Computed values

C10H11NO4 (P-1) by r2SCAN+rVV10 => elastic modulus c45 -9.2 GPa, elastic modulus c46 6.4 GPa, elastic modulus c56 -4.4 GPa
YbBi2 (#63) by r2SCAN+rVV10 => elastic modulus c44 20.9 GPa, elastic modulus c55 35.5 GPa, elastic modulus c66 20.2 GPa
BaZrO3 (R-3c) by r²SCAN => elastic modulus c11 279 GPa, elastic modulus c12 96.1 GPa, elastic modulus c13 93.7 GPa, elastic modulus c33 272 GPa, elastic modulus c44 99.0 GPa, elastic modulus c14 -4.4 GPa
Ti8C5 (#166) by r²SCAN => elastic modulus c11 371 GPa, elastic modulus c12 102 GPa, elastic modulus c13 74.3 GPa, elastic modulus c33 258 GPa, elastic modulus c44 38.1 GPa, elastic modulus c14 -35.3 GPa
LiSrP3O9 (P-1) by r²SCAN => elastic modulus c24 -5.6 GPa, elastic modulus c25 2.3 GPa, elastic modulus c26 -1.1 GPa, elastic modulus c34 -8.2 GPa, elastic modulus c35 11.1 GPa, elastic modulus c36 6.3 GPa
Ca5V3O12Cl apatite by r²SCAN => elastic modulus c11 108 GPa, elastic modulus c12 40.6 GPa, elastic modulus c13 56.8 GPa, elastic modulus c33 155 GPa, elastic modulus c44 34.1 GPa
MgZn3O4 (#8) by r²SCAN => elastic modulus c44 43.0 GPa, elastic modulus c55 46.8 GPa, elastic modulus c66 41.8 GPa, elastic modulus c15 2.4 GPa, elastic modulus c25 -5.6 GPa, elastic modulus c35 -3.8 GPa
VCu2Zn3 (P4/mmm) by r²SCAN => elastic modulus c11 207 GPa, elastic modulus c12 63.5 GPa, elastic modulus c13 110 GPa, elastic modulus c33 180 GPa, elastic modulus c44 108 GPa, elastic modulus c66 31.9 GPa